First-principles data

| Compound | Space group | System | Functional | Remark | Result | experimental value |
|---|---|---|---|---|---|---|
| monoclinic Zr$_2$N$_2$O(110) | C2/m, monoclinic | film 11.7 angstroms in thickness | LDA | doubtful: it includes the strain energy of another functional's geometry | surface energy 2.17 J/m² | - |
| W2TiMoS8 | P3m1 | V substituting for Mo, 1 in 4 | BEEF-vdW | doubtful: it includes the strain energy of another functional's geometry | substitution energy 0.11 eV | - |
| monoclinic Cu$_{12}$Ca | C2/m, monoclinic | - | r2SCAN+D3(BJ)-ATM | - | density of states within about 0.4 eV of the Fermi level 0.300 states/eV per atom | - |
| NiCuAl2 | P4/mmm | (110) surface, 8.2 Å film | PBEsol | - | work function 4.69 eV | - |
| tetragonal ZnNiPtTi | I-4m2, tetragonal | - | r2SCAN+rVV10 | - | mean Fermi velocity 1.887 10⁵ m/s | - |
| tetragonal In$_5$TiZr$_4$ | P4/mmm, tetragonal | - | PBEsol | - | elastic constant C33 147.2 GPa; elastic constant C44 87.18 GPa; Poisson's ratio (Hill average) 0.282; longitudinal speed of sound in a polycrystal 4.720 km/s; transverse speed of sound in a polycrystal 2.601 km/s; elastic Debye temperature 314.4 K | - |
| monoclinic Sn$_8$Rh$_4$LaCa$_3$ | Cm, monoclinic | - | PBEsol | - | density of states within about 0.4 eV of the Fermi level 0.413 states/eV per atom; highest zone-centre vibration of the computed cell 194.6 cm⁻¹; energy of mixing from CaRhSn2 and LaRhSn2 in the Cmcm structure -0.382 meV/atom | - |
| tetragonal Ni$_5$Ru$_4$V$_4$(100) | I4/m, tetragonal | film 9.2 angstroms in thickness | r²SCAN | - | density of states within about 0.2 eV of the Fermi level 0.831 states/eV per atom | - |
| wolframite-type MoNiO$_4$ | - | Zr$_{Ni}$, sublattice concentration 1/4 | PBEsol | not the ground state | net spin moment of the cell 4 μB; largest spin moment on one atom 1.262 μB | - |
| tetragonal Zn$_4$Sc$_5$La(101) | P4/mmm, tetragonal | film 13.1 angstroms in thickness | PBEsol | - | surface energy 1.47 J/m² | - |
| tetragonal TaHfSe | P4/nmm, tetragonal | ultrathin sheet, 2-layer slab | vdW-DF3-opt2 | - | calculated band gap 0.00 eV | - |
| orthorhombic SnGe$_{11}$ | C222, orthorhombic | neutral Ge$_{i}$, 24 atoms/cell | r²SCAN | - | largest shift of a host atom 0.151 Å | - |
| Zr4AlN3 | P63/mmc | - | HSE06 | - | density of states within about 0.4 eV of the Fermi level 0.214 states/eV per atom | - |
| tetragonal Nb$_4$BaO$_6$ | P4/mmm, tetragonal | Ag$_{Nb}$ (5-fold site), sublattice concentration 1/16 | PBEsol | - | substitution energy 4.13 eV | - |
| Ag5Sn | C2/m | - | PBEsol | doubtful: two programs disagree under PBEsol | refractive index at 193 nm 1.120 | - |
| tetragonal MoBaO$_4$(001) | - | film 12.6 angstroms in thickness | r2SCAN+rVV10 | - | ionization energy 7.13 eV | - |
| InFe3Ir4O14 | R-3m | - | r²SCAN | not the ground state; doubtful: the cell and its end members may not have kept one structure | energy of mixing from In2Ir2O7 and Fe2Ir2O7 in the Fd-3m structure -3.237 meV/atom | - |
| Sc2Zn2Sn | - | (100) film, about 10 Å thick (on the ordered crystal's own axes), with Hf for the outermost Sc | PBEsol | - | work function 4.00 eV | - |
| Mo2RhPt | Pmm2 | neutral Pt vacancy, 32-atom cell, from the pure elements | r²SCAN | - | formation energy 3.72 eV | - |
| PbCO2Cl | C2/m | (110) surface, 4.1 Å film | HSE12s | - | calculated smallest direct gap 4.939 eV | - |
| rhombohedral AuBa$_2$O$_2$I | R-3m, rhombohedral | - | BEEF-vdW | - | formation energy -2.07 eV per atom | - |
| CaCuO2 | Cmmm | - | HISS | - | calculated band gap 0.00 eV | CaCuO2 (P4/mmm): band gap 1.5 eV |
| hexagonal CuNiSr$_2$(10-10) | P6$_3$/mmc, hexagonal | film 10.8 angstroms in thickness | r²SCAN | - | density of states within about 0.2 eV of the Fermi level 0.582 states/eV per atom | - |
| tetragonal Ru$_2$LaP$_2$(101) | I4/mmm, tetragonal | film 7.5 angstroms in thickness | r²SCAN | - | work function 4.69 eV | - |
| tetragonal LiRbSe | P4/nmm, tetragonal | neutral Li$_{Se}$, 24 atoms/cell | r²SCAN | - | net spin moment of the cell 1 μB; largest spin moment on one atom 0.034 μB | - |
| tetragonal Rh$_4$MnHf$_5$(110) | P4/mmm, tetragonal | film 4.5 angstroms in thickness | r²SCAN | - | calculated band gap 0.00 eV | - |
| trigonal Ba$_2$NH(11-20) | P-3m1, trigonal | film 9.6 angstroms in thickness | SCAN | - | calculated band gap 0.85 eV | - |
| tetragonal NiIr$_2$ | I4/mmm, tetragonal | Co$_{Ni}$, sublattice concentration 1/9 | PBEsol | - | density of states within about 0.4 eV of the Fermi level 1.256 states/eV per atom; spin polarisation near the Fermi level -2.97 %; net spin moment of the cell 2.3 μB; largest spin moment on one atom 1.499 μB | - |
| HfTa3V4C8 | Pm | - | HISS | - | density of states within about 0.4 eV of the Fermi level 0.303 states/eV per atom | - |
| triclinic BiLa$_6$Sb$_3$Te$_2$ | P-1, triclinic | neutral v$_{La}$ (next to 3 Sb and 3 Te), 36 atoms/cell | HSE06 | - | density of states within about 0.4 eV of the Fermi level 0.234 states/eV per atom | - |
| cubic AuMgSb | F-43m, cubic | - | SevenNet-l3i5 (machine-learned potential) | - | lowest optical phonon at the zone centre (negative if imaginary) 112.2 cm⁻¹ | - |
| tetragonal Zn$_2$Rh$_5$Ti | I4/mmm, tetragonal | - | PBEsol | - | density of states within about 0.4 eV of the Fermi level 0.652 states/eV per atom | - |